ScSiSe3 [#148], 2D sheet, 2 layers
functional: HSE06+D3(BJ)
ionization potential: 6.75 eV